Simulation summary

[PET-OMat-S (machine-learned potential)] WTiSi2 in P-6m2, #187, substitutional Mn on the W site (MnW), site fraction 1/9: substitution energy = -0.56 eV
[PBE] In2GaSb3 in P3m1, #156, substitutional Zn on the In site (ZnIn) (site 1 of 2), site fraction 1/8 (remark: doubtful: the cell isn't fully relaxed): substitution energy = 0.25 eV
[SevenNet-0 (machine-learned potential)] Hf2Zr2C3N in R-3m, #166, substitutional Mo on the Hf site (MoHf), site fraction 1/8: substitution energy = 2.94 eV
[PET-OMat-S (machine-learned potential)] ZnSiPAs in R3m, In substituting for Zn, 1 in 7 (remark: doubtful: it includes the strain energy of another functional's geometry): substitution energy = 0.39 eV
[r2SCAN] Ag6AlBi in Pmm2, Zn substituting for Al, 1 in 4: substitution energy = 0.10 eV
[PET-OMAD-S (machine-learned potential)] LiBeIrCu in F-43m, Pt substituting for Cu, 1 in 8: substitution energy = -1.02 eV
[PET-OMat-S (machine-learned potential)] zinc-blende SiGe in F-43m, #216, substitutional As on the Ge site (AsGe), site fraction 1/16: substitution energy = 0.22 eV
[PET-OMat-S (machine-learned potential)] CuS2 in Pa-3, Co substituting for Cu, 1 in 8: substitution energy = -0.94 eV
[r2SCAN] Ge5SiN8 in Pm, #6, substitutional Se on the N site (SeN) (site 2 of 8), site fraction 1/16: substitution energy = 3.79 eV
[PBEsol] InGaAl2Sb4 in Pm, Hg substituting for Al (site 1 of 2), 1 in 8 (remark: doubtful: it includes the strain energy of another functional's geometry): substitution energy = 0.69 eV
[MACE-MPA-0 (machine-learned potential)] PbFBr in P4/nmm, #129, substitutional Cl on the Br site (ClBr), site fraction 1/8: substitution energy = -0.30 eV
[r²SCAN+rVV10] Mo4SSeTe6 in Pm, #6, substitutional Bi on the Mo site (BiMo) (site 1 of 4), site fraction 1/8 (remark: doubtful: it includes the strain energy of another functional's geometry): substitution energy = 3.63 eV